compound & space group & system & functional & remark & result \\
\hline
zinc blende GaAs & F$\bar{4}$3m & titanium dopant on a gallium site, charge +1, defect conc. 1E20 cm-3, w/o free-carrier scattering & HSE06 (partly with r2SCAN force constants) + T-matrix and Boltzmann transport & the same calculation in r2SCAN missed its lab check on dopants that give free carriers; from a small supercell, whose images affect the defect strongly & mean phonon-defect scattering rate from the mass change alone (0.5 THz) 0.0010 ns⁻¹; mean phonon-defect scattering rate from the mass change alone (1 THz) 0.019 ns⁻¹; mean phonon-defect scattering rate from the mass change alone (1.5 THz) 0.13 ns⁻¹; mean phonon-defect scattering rate from the mass change alone (2 THz) 0.94 ns⁻¹; mean phonon-defect scattering rate from the mass change alone (3 THz) 5.6 ns⁻¹; mean phonon-defect scattering rate from the mass change alone (4 THz) 0.87 ns⁻¹ \\
3C-SiC & F$\bar{4}$3m & arsenic dopant on a carbon site, charge +1, defect conc. 1E20 cm-3, w/o free-carrier scattering & r2SCAN + T-matrix and Boltzmann transport & this method missed its lab check on dopants that give free carriers & mean phonon-defect scattering rate from the mass change alone (2 THz) 0.38 ns⁻¹; mean phonon-defect scattering rate from the mass change alone (3 THz) 2.5 ns⁻¹; mean phonon-defect scattering rate from the mass change alone (4 THz) 12 ns⁻¹; mean phonon-defect scattering rate from the mass change alone (6 THz) 210 ns⁻¹; mean phonon-defect scattering rate from the mass change alone (8 THz) 120 ns⁻¹; mean phonon-defect scattering rate from the mass change alone (12 THz) 60 ns⁻¹ \\
zinc blende Ge$_{0.5}$Si$_{0.5}$ & F$\bar{4}$3m & nickel dopant on a silicon site, ordered approximant, 1×10²⁶ neutral defects/m³ & r2SCAN + T-matrix and Boltzmann transport & this method missed its lab check; rough, as its electronic state depends on the k-points; the real, disordered material conducts heat much less well & mean phonon-defect scattering rate from the mass change alone (0.5 THz) 0.0017 ns⁻¹; mean phonon-defect scattering rate from the mass change alone (1 THz) 0.031 ns⁻¹; mean phonon-defect scattering rate from the mass change alone (1.5 THz) 0.19 ns⁻¹; mean phonon-defect scattering rate from the mass change alone (2 THz) 0.94 ns⁻¹; mean phonon-defect scattering rate from the mass change alone (3 THz) 11 ns⁻¹; mean phonon-defect scattering rate from the mass change alone (4 THz) 6.3 ns⁻¹ \\
ZnInGaO$_{4}$ & R3m & tin dopant on an indium site, ordered model, q = +1, n$_{def}$ = 1×10²⁰ cm⁻³, without phonon-carrier scattering & HSE06 (partly with r2SCAN force constants) + T-matrix and Boltzmann transport & the same calculation in r2SCAN missed its lab check on dopants that give free carriers; the real, disordered material conducts heat much less well & mean phonon-defect scattering rate from the mass change alone (0.5 THz) 1.7e-05 ns⁻¹; mean phonon-defect scattering rate from the mass change alone (1 THz) 0.00027 ns⁻¹; mean phonon-defect scattering rate from the mass change alone (1.5 THz) 0.0016 ns⁻¹; mean phonon-defect scattering rate from the mass change alone (2 THz) 0.0055 ns⁻¹; mean phonon-defect scattering rate from the mass change alone (3 THz) 0.66 ns⁻¹; mean phonon-defect scattering rate from the mass change alone (4 THz) 0.14 ns⁻¹ \\
wurtzite AlN & P63mc & S on N's site, charge +1, no free-carrier scattering, 1e20 defects/cm³ & HSE06 (partly with r2SCAN force constants) + T-matrix and Boltzmann transport & the same calculation in r2SCAN missed its lab check on dopants that give free carriers & mean phonon-defect scattering rate from the mass change alone (2 THz) 0.053 ns⁻¹; mean phonon-defect scattering rate from the mass change alone (3 THz) 0.29 ns⁻¹; mean phonon-defect scattering rate from the mass change alone (4 THz) 1.0 ns⁻¹; mean phonon-defect scattering rate from the mass change alone (6 THz) 8.4 ns⁻¹; mean phonon-defect scattering rate from the mass change alone (8 THz) 22 ns⁻¹; mean phonon-defect scattering rate from the mass change alone (12 THz) 14 ns⁻¹ \\
α-Al$_{2}$O$_{3}$ & R$\bar{3}$c & antimony dopant on an aluminum site, charge +2, defect conc. 1E20 cm-3, w/o free-carrier scattering & PBEsol (partly with r2SCAN force constants) + T-matrix and Boltzmann transport & the same calculation in r2SCAN missed its lab check on dopants that give free carriers & mean phonon-defect scattering rate from the mass change alone (2 THz) 1.4 ns⁻¹; mean phonon-defect scattering rate from the mass change alone (3 THz) 13 ns⁻¹; mean phonon-defect scattering rate from the mass change alone (4 THz) 140 ns⁻¹; mean phonon-defect scattering rate from the mass change alone (6 THz) 120 ns⁻¹; mean phonon-defect scattering rate from the mass change alone (8 THz) 72 ns⁻¹; mean phonon-defect scattering rate from the mass change alone (12 THz) 39 ns⁻¹ \\
corundum-type Ga$_{2}$O$_{3}$ & - & sodium dopant on a gallium site, charge -2, defect conc. 1E20 cm-3, w/o free-carrier scattering & HSE06 (partly with r2SCAN force constants) + T-matrix and Boltzmann transport & the same calculation in r2SCAN missed its lab check on dopants that give free carriers & mean phonon-defect scattering rate from the mass change alone (1.5 THz) 0.10 ns⁻¹; mean phonon-defect scattering rate from the mass change alone (2 THz) 0.34 ns⁻¹; mean phonon-defect scattering rate from the mass change alone (3 THz) 1.9 ns⁻¹; mean phonon-defect scattering rate from the mass change alone (4 THz) 9.0 ns⁻¹; mean phonon-defect scattering rate from the mass change alone (6 THz) 38 ns⁻¹; mean phonon-defect scattering rate from the mass change alone (8 THz) 47 ns⁻¹ \\